First-principles data

TASK on r2SCAN geometries gives Se-doped InGaZnO4 (R3m, 6.25% of O sites substituted, 3.1×10²¹ cm⁻³) (crystal with Ga and Zn in separate layers, periodic array of neutral dopants, site beside 1 Ga and 3 Zn, at the undoped r2SCAN lattice, site symmetry 3m, no spin-orbit coupling) (remark: not checked against measurements; another form is close in energy, and other methods may prefer it; the valence band edge is ill-defined) a computed mean energy of the lowest impurity band in the gap (above the valence band edge) of 0.15 eV, a computed bottom of the lowest impurity band in the gap (above the valence band edge) of -0.01 eV, a computed top of the lowest impurity band in the gap (above the valence band edge) of 0.65 eV, a filling of the lowest impurity band in the gap of 100 %, a share on Se of the lowest impurity band in the gap of 30 % and a share on Se's neighbors of the lowest impurity band in the gap of 19 %. TASK on r2SCAN geometries predicts that C2/m β-Ga2O3 with 2.78% Se-for-O substitution (1.6×10²¹ dopants per cm³) (periodic array of neutral dopants, site beside 3 Ga (1 of them tetrahedral), at the undoped r2SCAN lattice, no spin-orbit coupling) (remark: not checked against measurements) has a computed mean energy of the lowest impurity band in the gap (above the valence band edge) of 0.40 eV, a computed bottom of the lowest impurity band in the gap (above the valence band edge) of 0.16 eV, a computed top of the lowest impurity band in the gap (above the valence band edge) of 0.69 eV, a filling of the lowest impurity band in the gap of 100 %, a share on Se of the lowest impurity band in the gap of 27 % and a share on Se's neighbors of the lowest impurity band in the gap of 10 %. LAK on r2SCAN geometries gives 3C-SiC (F-43m) at a substitutional Bi doping level of 7.6×10²⁰/cm³ (1.56% of C sites) (regularly spaced neutral dopants, constrained to the pristine r2SCAN cell, no SO coupling) (remark: not checked against measurements; the valence band edge is ill-defined) a computed mean energy of the lowest impurity band in the gap (above the valence band edge) of 0.10 eV, a computed bottom of the lowest impurity band in the gap (above the valence band edge) of -0.15 eV, a computed top of the lowest impurity band in the gap (above the valence band edge) of 0.61 eV, a filling of the lowest impurity band in the gap of 100 %, a share on Bi of the lowest impurity band in the gap of 29 % and a share on Bi's neighbors of the lowest impurity band in the gap of 16 %.